DFT results

Task: estimate the TASK result for a regular C-C bond with added 2 H near the interface of SiO2 on the polar faces of 4H-SiC (model 4) (1.1 Å from the SiO2/4H-SiC(0001) Si-face interface (interface 1), on the 4H-SiC side) (remark: one site in one model; a metastable level in HSE06; the defect moves or rebonds away from this site; the same calculation in HSE06 missed its lab check).
Answer: +2/+1 CTL referenced to the 4H-SiC VBM 0.53 eV